| Compound | Case | Theory | Remark | Result |
|---|---|---|---|---|
| amorphous Ga-Zn oxide (Ga:Zn = 1:1) | Zn atom (bonded to 4 O; 2.44 Å from the defect) at interstitial H (charge +1; as a hydroxyl; nearest metals Zn at 2.4 Å, Zn at 2.4 Å, Zn at 2.4 Å, Zn at 2.7 Å and Ga at 2.7 Å) | r2SCAN | such values missed their lab check; a learned potential made the glass | nuclear quadrupole coupling constant C_Q of ⁶⁷Zn 23.8 MHz; EFG asymmetry parameter η 0.34 |
| amorphous Ga-Zn oxide (Ga:Zn = 1:5) | Zn atom (bonded to 3 O and 1 H; to 4 O without the defect; 1.62 Å from the defect) at interstitial H (charge -1; as H on metal; nearest metals Zn at 1.6 Å, Zn at 1.6 Å, Zn at 2.8 Å, Zn at 2.9 Å and Zn at 3.2 Å) | r2SCAN | such values missed their lab check; a learned potential made the glass; usually not the lowest form at this charge; includes a lasting rearrangement of the glass | nuclear quadrupole coupling constant C_Q of ⁶⁷Zn 12.5 MHz; EFG asymmetry parameter η 0.09 |
| a-InGaZnO (In:Ga:Zn = 5:1:6) | Zn atom (bonded to 4 O at 1.93 to 2.02 Å), defect-free, quenched sample 7 | r2SCAN with semicore states | such values missed their lab check; a learned potential made the glass | nuclear quadrupole coupling constant C_Q of ⁶⁷Zn 26.7 MHz |
| a-InGaZnO (In:Ga:Zn = 4:2:3) | Zn atom (bonded to 4 O; 2.55 Å from the defect) at an O vacancy with one H 3.4 Å away (charge -1; as H on metal; the missing O was bonded to 1 In, 1 Ga and 2 Zn; the metals nearest to the vacant site are In at 1.4 Å, In at 2.1 Å, In at 2.1 Å, Zn at 3.0 Å and Ga at 3.4 Å) | r2SCAN | such values missed their lab check; a learned potential made the glass; metals trap two of the electrons, and in HSE06 such forms are almost never as stable as charge +1 | nuclear quadrupole coupling constant C_Q of ⁶⁷Zn 45.7 MHz; EFG asymmetry parameter η 0.36 |
| amorphous ternary oxide containing gallium and zinc in a mole ratio of 2 to 1 | Zn atom (bonded to 4 O; 3.06 Å from the defect) at interstitial H (charge +1; as a hydroxyl; nearest metals Zn at 2.4 Å, Ga at 2.4 Å, Ga at 2.5 Å, Zn at 2.6 Å and Ga at 2.7 Å) | LAK on r2SCAN geometries | such values missed their lab check; a learned potential made the glass | nuclear quadrupole coupling constant C_Q of ⁶⁷Zn -9.8 MHz |
| amorphous ternary oxide containing indium and zinc in a mole ratio of 1 to 3 | Zn atom (bonded to 4 O; 3.27 Å from the defect) at an O vacancy with one H 4.1 Å away (charge -1; as H on metal; the missing O was bonded to 1 In and 3 Zn; the metals nearest to the vacant site are In at 1.4 Å, Zn at 1.8 Å, Zn at 2.1 Å, Zn at 2.7 Å and Zn at 3.3 Å) | LAK on r2SCAN geometries | such values missed their lab check; a learned potential made the glass; it may ionize in a larger cell; metals trap two of the electrons, and in HSE06 such forms are almost never as stable as charge +1 | nuclear quadrupole coupling constant C_Q of ⁶⁷Zn 20.0 MHz |
| a-InGaZnO (In:Ga:Zn = 2:1:3) | Zn atom (bonded to 4 O; to 5 O without the defect; 3.76 Å from the defect) at interstitial H (charge -1; as H on metal; nearest metals Zn at 1.6 Å, Zn at 1.7 Å, Zn at 2.8 Å, Zn at 2.8 Å and Ga at 3.0 Å) | LAK on r2SCAN geometries | such values missed their lab check; a learned potential made the glass; usually not the lowest form at this charge | nuclear quadrupole coupling constant C_Q of ⁶⁷Zn -33.3 MHz |
| amorphous Ga-Zn oxide (Ga:Zn = 1:2) | Zn atom (bonded to 4 O; 3.41 Å from the defect) at interstitial H (charge +1; as a hydroxyl; nearest metals Ga at 2.5 Å, Zn at 2.5 Å, Zn at 2.8 Å, Ga at 3.0 Å and Zn at 3.3 Å) | r2SCAN | such values missed their lab check; a learned potential made the glass; includes a lasting rearrangement of the glass | nuclear quadrupole coupling constant C_Q of ⁶⁷Zn 40.2 MHz; EFG asymmetry parameter η 0.19 |
| amorphous In-Zn oxide (In:Zn = 1:2) | Zn atom (neighbours O at 1.97, 1.98 and 1.99 Å; H at 1.63 Å; nearest metal Zn at 2.85 Å; 1.63 Å from the defect) at an O vacancy holding one H (charge -1; as H on metal; the missing O was bonded to 5 Zn; nearest metals Zn at 1.8 Å, Zn at 1.9 Å, Zn at 2.1 Å, Zn at 2.2 Å and Zn at 2.3 Å) | r2SCAN | such values missed their lab check; a learned potential made the glass; it may ionize in a larger cell; metals trap two of the electrons, and in HSE06 such forms are almost never as stable as charge +1; the sign means little, as η is near 1 | nuclear quadrupole coupling constant C_Q of ⁶⁷Zn 15.2 MHz; EFG asymmetry parameter η 0.91 |
| amorphous In-Ga-Zn oxide (In:Ga:Zn = 1:3:6) | Zn atom (bonded to 4 O at 1.93 to 2.00 Å), defect-free, quenched sample 7 | r2SCAN with semicore states | such values missed their lab check; a learned potential made the glass | nuclear quadrupole coupling constant C_Q of ⁶⁷Zn -14.5 MHz |
| a-InGaZnO (In:Ga:Zn = 2:3:1) | Zn atom (bonded to 4 O; to 5 O without the defect; 3.60 Å from the defect) at interstitial H (charge -1; as a hydroxyl; nearest metals Ga at 2.3 Å, Ga at 2.4 Å, In at 2.7 Å, In at 2.8 Å and In at 3.0 Å) | r2SCAN | such values missed their lab check; a learned potential made the glass; metals trap two of the electrons, and in HSE06 such forms are almost never as stable as charge +1; includes a lasting rearrangement of the glass | nuclear quadrupole coupling constant C_Q of ⁶⁷Zn 18.2 MHz; EFG asymmetry parameter η 0.07 |
| amorphous ternary oxide containing indium and zinc in a mole ratio of 1 to 1 | Zn atom (bonded to 4 O; 3.71 Å from the defect) at an O vacancy holding two H (charge +2; as one H on metal and a hydroxyl; the missing O was bonded to 3 In; nearest metals In at 1.9 Å, In at 2.3 Å, In at 2.7 Å, Zn at 3.3 Å and Zn at 3.4 Å) | LAK on r2SCAN geometries | such values missed their lab check; a learned potential made the glass; includes a lasting rearrangement of the glass | nuclear quadrupole coupling constant C_Q of ⁶⁷Zn 40.9 MHz |